Calculations on a Zn atom (bonded to 4 O; 2.28 Å from the defect) at interstitial H (charge -1; as a hydroxyl; nearest metals Zn at 2.3 Å, Zn at 2.4 Å, Ga at 2.5 Å, Ga at 2.6 Å and Zn at 2.7 Å) in a-In–Ga–Zn–O with cation ratio In:Ga:Zn = 2:3:1 with LAK on r2SCAN geometries (remark: such values missed their lab check; a learned potential made the glass; metals trap two of the electrons, and in HSE06 such forms are almost never as stable as charge +1) yield a quadrupole coupling C_Q of ⁶⁷Zn of -14.8 MHz. With r2SCAN ΔSCF on r2SCAN+rVV10 geometries, we obtain for a C atom (in C2H6N; bonded to 3 H and N; one of 2 alike) of the adsorbed product of the step ZrCp(NMe2)3 → Zr(C5H5)(NMe2)2* + NMe2* on bare TiN(100) (coverage 0.86 per nm²) (remark: not checked against measurements; the program warned about the relaxation's electronic state; the product may have lower forms; the hole is probably overscreened in this small cell) a core-level C 1s binding-energy shift (relative to C bonded to 3 H and N in gaseous ZrCp(NMe2)3, after adding the adsorbate-free surface's work function) of -1.89 eV and a final-state (screening) part of the C 1s shift (relative to C bonded to 3 H and N in gaseous ZrCp(NMe2)3, after adding the adsorbate-free surface's work function) of -1.81 eV. Calculations on the reaction Cu(hfac)(vtms)* → Cu(CF3C(O)CC(CF3)O)(vtms)* + H* on Al/Cu-terminated θ-CuAl2(101) (hfac: hexafluoroacetylacetonate, vtms: vinyltrimethylsilane, SiC5H12) with RPBE//rev-vdW-DF2 (remark: a much lower path may exist) yield an activation barrier from the adsorbed reactant of 1.60 eV and an energy of the transition state relative to the gas-phase reactant of 1.40 eV. Calculations on S substituting for O near the interface of amorphous HfO2 on single-layer MoS2 (3-coordinated site (all Hf) in amorphous HfO2, 1.4 Å away from interface 2) with r2SCAN+rVV10 (remark: one site in one model; includes a wider rearrangement of the stack; the same calculation in HSE06 missed its lab check) yield a transition level above valence band of monolayer MoS2 (+2/0) of 1.25 eV. With r2SCAN molecular dynamics, we obtain for one impact of a neutral 25 eV Br atom on amorphous Si3N4 bearing fluorine and NH in a rearranged geometry (polar angle 0°, aim 0.1 Å from highest Si, trajectory clearing F at 0.6 Å above the top by 0.69 Å and Si at 0.8 Å below the top by 0.10 Å, T_slab = 0 K, at F_max on the projectile) (remark: one trajectory, not a mean; a learned potential made the glass) a force on the projectile of 17.7 eV/Å, a distance from the projectile to the nearest F atom of 1.65 Å, a depth of the projectile (below the host's highest atom, negative above it) of -1.84 Å and a kinetic energy of the projectile of 17.16 eV. With PBEsol ΔSCF on r2SCAN geometries, we obtain for a Sr–vacancy defect pair (Sr_La–V_O) in rhombohedral LaAlO3 (space group R-3c, rhombohedral) (charge +1, atom: Al with 5 O at 1.77 to 1.87 Å, 2.1 Å from the defect) (remark: such values missed their lab check, which had only other elements) a core-level Al 2p binding-energy shift (relative to the perfect crystal) of 0.19 eV. With LAK with a full core hole on r2SCAN geometries, we obtain for an O atom (neighbours In at 2.03 Å (which has 4 O), In at 2.05 Å (4 O), In at 2.17 Å (6 O); 2.59 Å from the defect) at an O vacancy (charge +2; the missing O was bonded to 4 In; nearest metals In at 2.4 Å, In at 2.5 Å, In at 2.5 Å, In at 2.7 Å and Zn at 3.5 Å) in amorphous indium zinc oxide with an atomic In:Zn ratio of 2:1 (smeared by 1 eV, energy axis anchored to the peak position measured for ZnO) (remark: not checked against measurements; a learned potential made the glass) a peak cross-section of the O K-edge absorption (1st of 4 peaks) of 0.69 Mb, a peak cross-section of the O K-edge absorption (2nd of 4 peaks) of 0.90 Mb, a peak cross-section of the O K-edge absorption (3rd of 4 peaks) of 0.53 Mb and a peak cross-section of the O K-edge absorption (4th of 4 peaks) of 0.40 Mb. Calculations on SiH3Cl* dissociation to SiH2Cl* and H* on the Ni/Si-terminated NiSi(111) surface at a preadsorbed CH2CHCH2 coverage of 1.7 nm⁻² (periodic surface cell of 1.16 square nanometres) with optB88-vdW//rev-vdW-DF2 (remark: the same calculation in rev-vdW-DF2 missed its lab check on clean surfaces' barriers; the barrier may be too low, as DFT didn't follow the whole path; it binds differently on the clean surface; the clean surface's value is doubtful) yield an energy of the transition state less that on the clean surface, both relative to the gas of -0.24 eV. Calculations on the Ta interstitial in Ge4SeS3 (space group P-1, triclinic) (ordered alloy) with r2SCAN+rVV10 (remark: this charge state isn't settled) yield a distance from the Ta atom to its nearest neighbour, S (charge +5) of 2.36 Å, a distance from the Ta atom to its nearest neighbour, S (charge +4) of 2.37 Å, a distance from the Ta atom to its nearest neighbour, S (charge +3) of 2.46 Å, a distance from the Ta atom to its nearest neighbour, S (charge +2) of 2.44 Å, a distance from the Ta atom to its nearest neighbour, S (charge +1) of 2.24 Å and a distance from the Ta atom to its nearest neighbour, S (charge 0) of 2.46 Å. With DD-PBE0, we obtain for an O vacancy in amorphous In-Nb oxide (In:Nb = 5:1) (mean over sites) (remark: a learned potential made the glass; leaves out levels buried in the valence band, so may be too shallow; some of its traps are shallow in r2SCAN, and may ionise in a larger cell) a filled Kohn-Sham defect level relative to the conduction band minimum (charge 0) of -1.87 eV. With r2SCAN ΔSCF on r2SCAN+rVV10 geometries, we obtain for an O atom (bonded to C; O-C 1.14 Å; one of 3 alike) of intact adsorbed Mo(CO)6 on adsorbate-free Pt (111) facet (adsorbed at a surface density of 0.94 × 10¹⁴ per cm²) (remark: not checked against measurements; at best metastable, as a reacted form is lower; a charge-transfer final state, so the main line may lie higher) a core-level O 1s binding-energy shift (relative to O bonded to C in gaseous hexacarbonylmolybdenum, after adding the adsorbate-free surface's work function) of -1.65 eV and a final-state (screening) part of the O 1s shift (relative to O bonded to C in gaseous hexacarbonylmolybdenum, after adding the adsorbate-free surface's work function) of -2.18 eV. With r2SCAN+rVV10, we obtain for antipolar orthorhombic (Pbca) ZrO2 with La on 6.25% of the cation sites, Sc on 6.25% of the cation sites and compensating vacancies on 3.12% of the O sites (stress-free, one quasi-random Zr28La2Sc2O62 cell) a mean Bader charge of La of 2.12 e, a mean Bader charge of Zr of 2.68 e, a mean Bader charge of Sc of 2.14 e and a mean Bader charge of O of -1.35 e. Calculations on migration of the O interstitial in V2AlC (space group P63/mmc, hexagonal) with PBEsol on rescaled r2SCAN geometries (remark: not checked against measurements) yield a migration barrier for diffusion in three dimensions (without zero-point energy) of 5.44 eV and a migration barrier for diffusion in three dimensions (with zero-point energy from r2SCAN) of 5.43 eV. Calculations on the reaction In (second layer) + Si (top layer) → In (top layer) + Si (second layer) (direct exchange between the top two layers; the two bonded atoms swap places directly, with no adatom or vacancy to help) on clean Si(001)-2×1 with −3.0% in-plane biaxial strain (2.22 nm² simulation cell) with transition-state theory on HSE06-D3(BJ)//r2SCAN+rVV10 (remark: not checked against measurements; its electronic state is in doubt; the surface rearranged as it relaxed) yield a log10 of the rate constant of crossing the barrier in s⁻¹ (from an intermediate, 400 °C) of 7.8, a log10 of the rate constant of crossing the barrier in s⁻¹ (from an intermediate, 600 °C) of 9.1, a log10 of the rate constant of crossing the barrier in s⁻¹ (from an intermediate, 800 °C) of 9.9 and a log10 of the rate constant of crossing the barrier in s⁻¹ (from an intermediate, 1000 °C) of 10.4. Calculations on an individual Fe atom on an uncovered AlN(10-10) substrate with transition-state theory on PBEsol with r2SCAN+rVV10's prefactor (remark: the same calculation in r2SCAN+rVV10 missed its lab check on barriers) yield a rate per path of hopping in the easiest direction (25 °C) of 1e+06 s⁻¹, a rate per path of hopping in the easiest direction (100 °C) of 2e+07 s⁻¹, a rate per path of hopping in the easiest direction (250 °C) of 5.9e+08 s⁻¹ and a rate per path of hopping in the easiest direction (400 °C) of 3.8e+09 s⁻¹. Calculations on Zn2SnO4 (P4122) with Ge on 3.12% of the Zn sites (7.7×10²⁰ cm⁻³) (periodic array of neutral dopants, site beside 6 O, at the undoped r2SCAN lattice, site symmetry 2, no spin-orbit coupling) with TASK on r2SCAN geometries (remark: not checked against measurements; another form is close in energy, and other methods may prefer it) yield a number of free electrons per dopant of 2. Calculations on cod/Ir(100) (1.19 nm² cell, cod: 1,5-cyclooctadiene) with r2SCAN+rVV10//rev-vdW-DF2 (remark: not checked against measurements; a forced packing, past saturation) yield a mean adsorption energy per adsorbate (negative if bound) (4.2 per nm²) of -1.17 eV. With r2SCAN molecular dynamics, we obtain for the recoil ejection of Cu from the surface of uncovered Cu(100) substrate (single trajectory, 6.872 eV given to the Cu atom on top of the slab (8 Cu-Cu bonds to the surface), directed 25° off the outward normal along a random unobstructed azimuth, 1.01 nm² lateral cell, 0 K) (remark: may be off, as the trajectory didn't conserve energy well) a gain in potential energy (at 117.27 fs) of 4.25 eV, a gain in potential energy (at 146.77 fs) of 4.63 eV and a gain in potential energy (at 177.78 fs) of 4.78 eV. With DFT (r2SCAN), we obtain for an O atom (bonded to 2 In and 1 Ga; 3.64 Å from the defect) at interstitial H (charge -1; as H on metal; nearest metals In at 1.8 Å, Ga at 2.5 Å, Ga at 2.8 Å, Ga at 2.9 Å and Ga at 3.0 Å) in amorphous indium gallium oxide with an atomic In:Ga ratio of 2:1 (remark: such values missed their lab check; a learned potential made the glass; usually not the lowest form at this charge; includes a lasting rearrangement of the glass) a quadrupole coupling C_Q of ¹⁷O of 5.12 MHz and a field-gradient asymmetry η of 0.19. With harmonic free energies on optB88-vdW//rev-vdW-DF2, we obtain for adsorbed NH3 on the (100) surface of rhodium (periodic surface cell of 1.16 square nanometres) (remark: rough, and ignores reactions) an equilibrium coverage (200 °C, under 10 Pa of NH3) of 0.9 per nm², an equilibrium coverage (300 °C, under 10 Pa of NH3) of 0.0 per nm² and an equilibrium coverage (400 °C, under 10 Pa of NH3) of 0.0 per nm². With r2SCAN ΔSCF on r2SCAN+rVV10 geometries, we obtain for a C atom (in C8H21HfO4; bonded to 3 H and C; C-C 1.51 Å) of reacted Hf(OEt)4 (turned into C8H21HfO4 (with H from the slab, on Ru)) on Ru(0001) with 1 ML of H in fcc sites (adsorbed at a surface density of 0.63 × 10¹⁴ per cm²) (remark: not checked against measurements; other products may be lower) an initial-state part of the C 1s shift (relative to C bonded to 3 H and C in gaseous Hf(OEt)4, after adding the adsorbate-free surface's work function) of 1.10 eV. With LAK ΔSCF on r2SCAN geometries, we obtain for an O atom (of a hydroxyl; neighbours Zn at 2.04 Å (which has 4 O), Zn at 2.05 Å (4 O), In at 2.14 Å (5 O); H at 0.979 Å; 0.98 Å from the defect) at interstitial H (charge +1; as a hydroxyl; nearest metals In at 2.5 Å, Zn at 2.5 Å, Zn at 2.6 Å, Zn at 2.8 Å and Zn at 2.8 Å) in amorphous indium zinc oxide with an atomic In:Zn ratio of 1:5 (remark: a learned potential made the glass; includes a lasting rearrangement of the glass; without the cell's charged background, about 0.2 eV higher per unit of positive charge) a core-level O 1s binding-energy shift (relative to its element's mean in the defect-free film) of 1.95 eV. Calculations on the gas-phase reaction of CpNi(allyl) with SiCl(CH3)3 to give CpNiCl and Si(CH2CHCH2)(CH3)3 with transition-state theory with Eckart tunneling on ωB97M-V//ωB97X-D3(BJ) (remark: not checked against measurements; needs a change of spin, so may be far slower; a path in another spin may be far faster) yield a log10 of the rate constant in cm³ molecule⁻¹ s⁻¹ (100 °C, triplet path, high-pressure limit) of -35.3, a log10 of the rate constant in cm³ molecule⁻¹ s⁻¹ (200 °C, triplet path, high-pressure limit) of -30.9, a log10 of the rate constant in cm³ molecule⁻¹ s⁻¹ (300 °C, triplet path, high-pressure limit) of -28.1 and a log10 of the rate constant in cm³ molecule⁻¹ s⁻¹ (400 °C, triplet path, high-pressure limit) of -26.0. Calculations on an adatom of H on free-standing monolayer WSe2 (2H) under 2% biaxial compression with hybrid DFT (HSE06) (remark: the same atoms are lower as another defect; such sites, shapes and spins missed their lab check) yield a net spin moment (charge +1) of 0.0 μB, a distance from the H atom to its nearest neighbour, Se (charge +1) of 1.72 Å, a height of the H atom above the sheet's outer atomic plane (charge +1) of 0.12 Å, a Bader charge of the H atom (charge +1) of -0.06 e, a net spin moment (charge 0) of 1 μB and a distance from the H atom to its nearest neighbour, Se (charge 0) of 1.57 Å.